DFT results

amorphous HfO2 with 6.7 OH per nm², reaction [C3H4F3S]* + HfCl4 → Cl* + [C3H4F3S]HfCl3 at a full inhibitor layer of CF3C2H4SH (bound by CF3C2H4SH + OH* → C3H4SF3* + H2O; 3.3 per nm²), 1.19 nm² cell, gas at 10 Pa
functional: transition-state theory on r2SCAN+rVV10
remark: not checked against measurements; from a constrained structure, not a true saddle; one patch of a glass that a learned potential made; the constraint may raise the top; the products lie above the transition state; with estimated vibrations
log10(ν / s⁻¹) of the reaction out of the adsorbed state at 250 °C: 13.1
log10[k(250 °C)/s⁻¹] for the adsorbed precursor state reacting: 5.3

methylated amorphous SiO2 with 2.8 × 10¹⁴ Si-CH3/cm² and 1.4 × 10¹⁴ OH/cm² (SiOCH model), reaction O-[C3H9Si]* + Al(iBu)3 → O-Al(iBu)2* + [C3H9Si]iBu (Al(iBu)3 = triisobutylaluminium) at a full inhibitor layer of (dimethylamino)trimethylsilane (bound by SiMe3(NMe2) + H* → SiC3H9* + C2H7N; 0.7 per nm²), cell footprint 1.45 nm², gas pressure set to 10 Pa
functional: transition-state theory on r2SCAN+rVV10
remark: not checked against measurements; one patch of a glass that a learned potential made; the slab may have a lower form; with estimated vibrations
log10(ν / s⁻¹) of the reaction out of the adsorbed state at 250 °C: 11.7
log10[k(250 °C)/s⁻¹] for the adsorbed precursor state reacting: -5.7

bare (100) face of TiN, reaction Mo(MeCp)(CO)2(NO) → O* + C8H7MoNO2* (Mo(MeCp)(CO)2(NO) = dicarbonyl(methylcyclopentadienyl)(nitrosyl)molybdenum) at a full inhibitor layer of butanethiol (bound by BuSH → C4H9S* + ½ H2; 5.6 per nm²), cell footprint 1.78 nm², gas pressure set to 10 Pa
functional: transition-state theory on r2SCAN+rVV10
remark: not checked against measurements; a structure isn't fully relaxed; from a constrained structure, not a true saddle; the inhibitors move aside, over an unknown barrier; the reference layer relaxed to a lower form; the top may be a constrained point on the way into the layer; with estimated vibrations
log10(ν / s⁻¹) of the reaction out of the adsorbed state at 250 °C: 10.5
log10[k(250 °C)/s⁻¹] for the adsorbed precursor state reacting: -46.0

bare Cu(111), reaction [C8H17O3P]H* + Ru(EtCp)2 → [C8H17O3P]Ru(EtCp)* + EtCpH (Ru(EtCp)2 = bis(ethylcyclopentadienyl)ruthenium) at a full inhibitor layer of octylphosphonic acid (bound by OctPO3H2 → PC8H18O3* + ½ H2; 5.4 per nm²), 1.48 nm² cell, gas at 10 Pa
functional: transition-state theory on r2SCAN+rVV10
remark: not checked against measurements; from a constrained structure, not a true saddle; with estimated vibrations
log10(ν / s⁻¹) of the reaction out of the adsorbed state at 250 °C: 13.9
log10[k(250 °C)/s⁻¹] for the adsorbed precursor state reacting: -95.9

amorphous TiO2 with 4.1 OH per nm² after the reaction O-H* + MoO2(acac)2 → O-MoO2(acac)* + Hacac, reaction MoO2(acac)* + H2 → MoHO(OH)(acac)*, cell footprint 1.46 nm², gas pressure set to 10 Pa
functional: transition-state theory on r2SCAN+rVV10
remark: not checked against measurements; one patch of a glass that a learned potential made; the precursor's own reaction is doubtful; with estimated vibrations
log10(ν / s⁻¹) of the reaction out of the adsorbed state at 250 °C: 11.8
log10[k(250 °C)/s⁻¹] for the adsorbed precursor state reacting: -6.0

bare Mo(110) slab, reaction Mo(CO)6 → Mo(CO)5* + CO* at a full inhibitor layer of trimethylamine (bound by NMe3 → C3H8N* + ½ H2; 3.3 per nm²), cell footprint 1.54 nm², gas pressure set to 10 Pa
functional: transition-state theory on r2SCAN+rVV10
remark: not checked against measurements; from a constrained structure, not a true saddle; the rate leaves out the wait in a deeper state, so may be far too fast; the top may be a constrained point on the way into the layer; the top may be too high; with estimated vibrations
log10(ν / s⁻¹) of the reaction out of the adsorbed state at 250 °C: 9.4
log10[k(250 °C)/s⁻¹] for the adsorbed precursor state reacting: 11.5
log10 of the reverse rate constant in s⁻¹ at 250 °C: -7.2
log10 of the reaction probability at 250 °C: -1.2

a-Si3N4 with 4.3 NH2/nm² and 4.3 NH/nm², reaction N-H* + CCTBA → N-Co2(CO)6(C6H10·H)* (with further changes of bonds; CCTBA = dicobalt hexacarbonyl tert-butylacetylene), cell footprint 1.16 nm², gas pressure set to 10 Pa
functional: transition-state theory on r2SCAN+rVV10
remark: this method missed its lab check on sticking probabilities; a higher saddle may lie on the way; a lower path may exist; a lower, reacted state exists; its edge-sharing tetrahedra may be unusually reactive; one patch of a glass that a learned potential made; the slab has a lower form; with estimated vibrations
log10(ν / s⁻¹) of the reaction out of the adsorbed state at 250 °C: 14.6
log10[k(250 °C)/s⁻¹] for the adsorbed precursor state reacting: -7.5

amorphous Al2O3 surface with an OH density of 7.2 nm⁻², reaction O-H* + MoCl5 → O-MoCl4* + HCl at a full inhibitor layer of 1,2-ethanedithiol (bound by ethanedithiol + OH* → C2H5S2* + H2O; 2.7 per nm²), cell footprint 1.11 nm², gas pressure set to 10 Pa
functional: transition-state theory on r2SCAN+rVV10
remark: not checked against measurements; an unconfirmed saddle; one patch of a glass that a learned potential made; the slab has a lower form; with estimated vibrations
log10(ν / s⁻¹) of the reaction out of the adsorbed state at 400 °C: 12.0
log10[k(400 °C)/s⁻¹] for the adsorbed precursor state reacting: -1.8

bare Ru(0001) slab, reaction [C4H9O3Si]H* + Ru(EtCp)2 → [C4H9O3Si]Ru(EtCp)* + EtCpH (Ru(EtCp)2 = bis(ethylcyclopentadienyl)ruthenium) at a full inhibitor layer of butyltrihydroxysilane (bound by Si(nBu)(OH)3 → SiC4H11O3* + ½ H2; 5.1 per nm²), less one molecule per cell,, cell footprint 1.57 nm², gas pressure set to 10 Pa
functional: transition-state theory on r2SCAN+rVV10
remark: not checked against measurements; a higher saddle may lie on the way; the reference layer relaxed to a lower form; with estimated vibrations
log10(ν / s⁻¹) of the reaction out of the adsorbed state at 250 °C: 12.8

bare (100) face of TiC, reaction Ru(dmbd)(CO)3 → C9H9O3Ru* + H* (by C-H scission; Ru(dmbd)(CO)3 = tricarbonyl(2,3-dimethylbutadiene)ruthenium), cell footprint 1.21 nm², gas pressure set to 10 Pa
functional: transition-state theory on r2SCAN+rVV10
remark: this method missed its lab check on sticking probabilities; with estimated vibrations
log10(ν / s⁻¹) of the reaction out of the adsorbed state at 250 °C: 14.2
log10[k(250 °C)/s⁻¹] for the adsorbed precursor state reacting: 0.8

bare W(110), reaction MoO2(acac)2 → C10H13MoO6* + H* (by C-H scission; MoO2(acac)2 = bis(acetylacetonato)dioxomolybdenum) at a full inhibitor layer of acetic acid (bound by AcOH → C2H3O2* + ½ H2; 7.4 per nm²), less one molecule per cell,, 1.48 nm² cell, gas at 10 Pa
functional: transition-state theory on r2SCAN+rVV10
remark: not checked against measurements; with estimated vibrations
log10(ν / s⁻¹) of the reaction out of the adsorbed state at 250 °C: 8.8
log10[k(250 °C)/s⁻¹] for the adsorbed precursor state reacting: -3.7

wurtzite-structure (B4) CoO(0001) with 5.7 bridging OH per nm², standing in for the native oxide of cobalt, reaction O-H* + Ru(EtCp)2 → O-Ru(EtCp)* + EtCpH (Ru(EtCp)2 = bis(ethylcyclopentadienyl)ruthenium) at a full inhibitor layer of (dimethylamino)trimethylsilane (bound by SiMe3(NMe2) + H* → SiC3H9* + C2H7N; 2.8 per nm²), cell footprint 1.40 nm², gas pressure set to 10 Pa
functional: transition-state theory on r2SCAN+rVV10
remark: not checked against measurements; from a constrained structure, not a true saddle; with estimated vibrations
log10(ν / s⁻¹) of the reaction out of the adsorbed state at 250 °C: 13.3
log10[k(250 °C)/s⁻¹] for the adsorbed precursor state reacting: -39.4